Calculated properties

## W(CO)6 on bare low-quartz SiO2(0001) with siloxane bridges, undissociated, 0.70 molecules/nm²
r2SCAN+rVV10 results
E_def,surf: 0.00 eV
adsorbate contribution to the deformation energy: 0.01 eV
interaction energy between the distorted adsorbate and distorted surface: -0.38 eV
nonlocal correlation contribution to the adsorption energy (dispersion): -0.28 eV

## GeH4 adsorbed on bare Si(100), with buckled dimers (p(2×2)), coverage 0.85 per nm², intact
r2SCAN+rVV10 results
remark: at best metastable, as a reacted form is lower in r2SCAN+rVV10
E_def,surf: 0.09 eV
adsorbate contribution to the deformation energy: 0.14 eV
interaction energy between the distorted adsorbate and distorted surface: -0.71 eV
nonlocal correlation contribution to the adsorption energy (dispersion): -0.19 eV
change in vibrational zero-point energy (ZPE) due to adsorption: 0.02 eV
highest harmonic wavenumber of the adsorbate: 2216 cm^-1